oxidative addition reaction RhH(CO)3 + HF → RhH2F(CO)3 in the gas phase by ωB97X-D3(BJ) => Hirshfeld charge on the Rh in the first reactant 0.07 e, F-H distance (reacting bond in the second reactant) 0.93 Å, F-H Mayer bond order (reacting bond in the second reactant) 0.97, Hirshfeld charge on the F in the second reactant -0.22 e
oxidative addition reaction RhCl(PF3) + SiHCl3 → RhH(SiCl3)Cl(PF3) in the gas phase by ωB97X-D3(BJ) => Hirshfeld charge on the Rh in the first reactant 0.35 e, Si-H distance (reacting bond in the second reactant) 1.47 Å, Si-H Mayer bond order (reacting bond in the second reactant) 0.94, Hirshfeld charge on the Si in the second reactant 0.35 e
oxidative addition reaction RhCl(CO) + H2S → RhH(SH)Cl(CO) in the gas phase by ωB97X-D3(BJ) => Hirshfeld charge on the Rh in the first reactant 0.40 e, S-H distance (reacting bond in the second reactant) 1.34 Å, S-H Mayer bond order (reacting bond in the second reactant) 0.99, Hirshfeld charge on the S in the second reactant -0.13 e
the gas-phase oxidative addition RhCl3 + SiHCl3 → RhH(SiCl3)Cl3 by ωB97X-D3(BJ) (remark: a ground state's spin is unsure) => Hirshfeld charge on the Rh in the first reactant 0.47 e